Calculated properties

Formula	Space group	Theory	Result
Ba2YbCmO6	Fm-3m	hybrid DFT (HSE06)	computed E_gap 0.75 eV
trigonal La₂O₂(CN₂) (lanthanum dioxymonocyanamide)	P3̄m1, No. 164	r²SCAN shifted to the HSE06 gap	refractive index n (λ → ∞) 1.97; electronic dielectric constant 3.88; refractive index at 589 nm 2.01; birefringence Δn at long wavelengths 0.298; birefringence at 589 nm 0.329; Abbe no. 32